Simulation summary

r²SCAN gives a (312) slab of cubic IrNb6Si in Pm-3 a work function of 3.84 eV. r2SCAN+rVV10 gives cubic Cd3MgSe4 in P-43m (temperature: 300) a lattice thermal conductivity in its best direction at 300 K by the Boltzmann equation in r2SCAN of 4.76 W/(m K), a mean lattice thermal conductivity with one isotope of each element at 300 K by the Boltzmann equation in r2SCAN of 4.83 W/(m K), a share of the heat-carrying phonons' scattering that is by four-phonon collisions in r2SCAN with dispersion forces at 300 K of 25 %, a free path beyond which half of the heat is carried at 300 K by the Boltzmann equation in r2SCAN of 107.0 nm, a lattice thermal conductivity along a at 300 K by the Boltzmann equation in r2SCAN of 4.76 W/(m K) and a lattice thermal conductivity along b at 300 K by the Boltzmann equation in r2SCAN of 4.76 W/(m K). anisotropic Eliashberg theory in PBEsol gives Ti6NbCN6 in R3m a superconducting temperature by anisotropic Eliashberg theory of 11.1 K. r²SCAN predicts that orthorhombic BMgRh in Fddd has an energy of formation of -0.36 eV/atom.